First-principles data

anatase (titanium(IV) oxide), Cr interstitial by DFT-r2SCAN → distance from the Cr atom to its nearest neighbour, O (charge +6) 1.65 Å, distance from the Cr atom to its nearest neighbour, O (charge +5) 1.65 Å, distance from the Cr atom to its nearest neighbour, O (charge +4) 1.75 Å, distance from the Cr atom to its nearest neighbour, O (charge +3) 1.90 Å, distance from the Cr atom to its nearest neighbour, O (charge +2) 1.93 Å
t-zirconium(IV) oxide, Cr interstitial by DD-RSH-CAM → distance from the Cr atom to its nearest neighbour, O (charge +5) 1.78 Å, distance from the Cr atom to its nearest neighbour, O (charge +4) 1.90 Å, distance from the Cr atom to its nearest neighbour, O (charge +3) 1.93 Å, distance from the Cr atom to its nearest neighbour, O (charge +2) 1.94 Å, distance from the Cr atom to its nearest neighbour, O (charge +1) 2.03 Å, distance from the Cr atom to its nearest neighbour, O (charge 0) 2.09 Å
hexagonal lanthanum sesquioxide (No. 164), Cr substituting for La by DFT-HSE06 → distance from the Cr atom to its nearest neighbour, O (charge +3) 1.62 Å, displacement of the Cr atom from the lattice site (charge +3) 0.73 Å, distance from the Cr atom to its nearest neighbour, O (charge +2) 1.66 Å, displacement of the Cr atom from the lattice site (charge +2) 0.76 Å, distance from the Cr atom to its nearest neighbour, O (charge +1) 1.77 Å, displacement of the Cr atom from the lattice site (charge +1) 0.73 Å
lead zirconate titanate 50/50 (Pb2ZrTiO6) (No. 160), Cr substituting for Zr by DFT-r2SCAN → distance from the Cr atom to its nearest neighbour, O (charge -1) 1.96 Å, displacement of the Cr atom from the lattice site (charge -1) 0.17 Å
tetragonal barium metatitanate, Cr substituting for Ba by DFT-r2SCAN (remark: the perfect host is probably unstable at 0 K) → distance from the Cr atom to its nearest neighbour, O (charge 0) 2.00 Å, displacement of the Cr atom from the lattice site (charge 0) 1.25 Å
red copper oxide (Cu2O) (No. 224), Cr interstitial by DFT-r2SCAN (remark: the guest may have taken a host atom's site) → distance from the Cr atom to its nearest neighbour, O (charge +2) 1.92 Å, distance from the Cr atom to its nearest neighbour, O (charge +1) 1.94 Å
alpha-TeO2 (P41212), Cr on Te's site by DFT-r2SCAN → distance from the Cr atom to its nearest neighbour, O (charge -1) 1.81 Å, displacement of the Cr atom from the lattice site (charge -1) 0.26 Å, distance from the Cr atom to its nearest neighbour, O (charge -2) 1.96 Å, displacement of the Cr atom from the lattice site (charge -2) 0.42 Å
tetragonal hafnium(IV) oxide, Cr substituting for Hf by DFT-r2SCAN (remark: this charge state isn't settled) → distance from the Cr atom to its nearest neighbour, O (charge -4) 1.93 Å, displacement of the Cr atom from the lattice site (charge -4) 0.92 Å
ordered Hf0.5Zr0.5O2 (No. 4), Cr substituting for Hf, an ordered alloy by DFT-HSE06 → distance from the Cr atom to its nearest neighbour, O (charge -1) 1.95 Å, displacement of the Cr atom from the lattice site (charge -1) 0.29 Å, distance from the Cr atom to its nearest neighbour, O (charge -2) 2.03 Å, displacement of the Cr atom from the lattice site (charge -2) 0.20 Å
rutile germanium(IV) oxide, Cr substituting for Ge by DFT-r2SCAN (remark: this charge state isn't settled) → distance from the Cr atom to its nearest neighbour, O (charge +1) 1.85 Å, displacement of the Cr atom from the lattice site (charge +1) 0.00 Å, distance from the Cr atom to its nearest neighbour, O (charge 0) 1.89 Å, displacement of the Cr atom from the lattice site (charge 0) 0.00 Å, distance from the Cr atom to its nearest neighbour, O (charge -1) 1.94 Å, displacement of the Cr atom from the lattice site (charge -1) 0.00 Å
sinoite (disilicon dinitride oxide), Cr substituting for Si by DFT-HSE06 → distance from the Cr atom to its nearest neighbour, O (charge -2) 1.90 Å, displacement of the Cr atom from the lattice site (charge -2) 0.32 Å, distance from the Cr atom to its nearest neighbour, O (charge -4) 2.02 Å, displacement of the Cr atom from the lattice site (charge -4) 0.60 Å
α-aluminum(III) oxide, Cr substituting for Al by DFT-HSE06 → distance from the Cr atom to its nearest neighbour, O (charge +2) 1.68 Å, displacement of the Cr atom from the lattice site (charge +2) 0.04 Å, distance from the Cr atom to its nearest neighbour, O (charge +1) 1.83 Å, displacement of the Cr atom from the lattice site (charge +1) 0.01 Å, distance from the Cr atom to its nearest neighbour, O (charge 0) 1.93 Å, displacement of the Cr atom from the lattice site (charge 0) 0.04 Å
B-diniobium pentoxide, Cr substituting for Nb by DD-RSH-CAM → distance from the Cr atom to its nearest neighbour, O (charge +1) 1.54 Å, displacement of the Cr atom from the lattice site (charge +1) 0.09 Å, distance from the Cr atom to its nearest neighbour, O (charge 0) 1.71 Å, displacement of the Cr atom from the lattice site (charge 0) 0.23 Å, distance from the Cr atom to its nearest neighbour, O (charge -1) 1.87 Å, displacement of the Cr atom from the lattice site (charge -1) 0.21 Å